Computed values

hexagonal La₂O₃ (space group P3̄m1), (112̄0) slab, thickness t = 5.9 Å
functional: HSE06@PBE
electron affinity: 1.05 eV
observed: La2O3 (P-3m1): electron affinity = 1.9 eV

lead fluoride (PbF₂) (space group Fm3̄m), (111) slab, thickness t = 13.8 Å
functional: LDA
electron affinity: 2.85 eV

Si₃GeSn₂ (space group I4̄m2), (100) slab, 8.3 Å layer with hydrogen surface passivation
functional: GGA-PBE
electron affinity: 3.61 eV

Ge-IV, (110) slab, 9.7 Å layer with hydrogen surface passivation
functional: LDA
electron affinity: 3.85 eV

matlockite-type SrFBr, (100) slab, thickness t = 6.3 Å
functional: HSE06@PBE
electron affinity: 1.41 eV

Ge₂Sb₂Se₅ (space group Cm), (010) slab, thickness t = 11.2 Å
functional: LDA
electron affinity: 4.25 eV

ilmenite-type MgSiO₃, (0001) slab, thickness t = 4.6 Å
functional: HSE06@PBE
electron affinity: 1.06 eV

α-Ga₂O₃ (space group R3̄c), (0001) slab, thickness t = 9.0 Å
functional: GGA-PBEsol
electron affinity: 4.07 eV
observed: Ga2O3 (C2/m): electron affinity = 4 eV

WMoSe4 (space group Pmma), sheet, 1 layer
functional: rev-vdW-DF2
electron affinity: 3.91 eV

PtSnSSe₃ (space group Pm), isolated sheet, 2 layers thick
functional: r2SCAN+rVV10
remark: doubtful
electron affinity: 4.62 eV

Ga3Al2NP4 (space group R3m), (11-20) surface, 7.5 Å film
functional: GGA-PBE
electron affinity: 4.08 eV

zinc-blende CuBr, (110) slab, thickness t = 11.9 Å
functional: GGA-PBEsol
electron affinity: 4.05 eV

ordered Hf₀.₅Zr₀.₅Se₀.₅S₁.₅, isolated sheet
functional: BLYP
electron affinity: 5.00 eV

Al₂GaSbAs₂ (space group P3m1), (112̄0) slab, thickness t = 6.3 Å
functional: GGA-PBE
electron affinity: 4.86 eV

rutile (TiO₂), (100) slab, thickness t = 9.2 Å
functional: r²SCAN
electron affinity: 5.18 eV
observed: TiO2 (rutile, P42/mnm): electron affinity = 4 eV (single crystal, derived from Au barrier height, assuming effective mass 9 m0, Au Schottky barrier)

monoclinic NaOH, (010) slab, thickness t = 5.1 Å
functional: r²SCAN
electron affinity: 1.36 eV

rock-salt MgTe, (001) slab, thickness t = 14.9 Å
functional: r²SCAN
electron affinity: 4.16 eV

WSSe (space group P-3m1), sheet, 2 layers
functional: LDA
electron affinity: 3.68 eV

Si₄H, isolated sheet
functional: GGA-PBE
electron affinity: 3.73 eV

wurtzite AlP, (101̄0) slab, thickness t = 16.7 Å
functional: AM05
electron affinity: 3.78 eV

zinc-blende GaP (space group F-43m), (110) surface, 5.8 Å film
functional: HSE06@PBE
electron affinity: 4.76 eV
observed: electron affinity = 3.45 eV (single crystal, (110) face, cleaved surface, approximate preliminary value, photoemission)

Sb₂SeTe₂ (space group R3m), isolated sheet, 2 layers thick
functional: r2SCAN+D3(BJ)
remark: doubtful
electron affinity: 4.88 eV

1T-SnSe₂ (space group P3̄m1), isolated sheet, 2 layers thick
functional: HSE06@PBE
electron affinity: 5.12 eV
observed: SnSe2 (P-3m1): electron affinity = 5.18 eV (n-type)

In4GaP3As2 (space group R3m), (11-20) surface, 6.2 Å film
functional: PBE+D3
electron affinity: 4.60 eV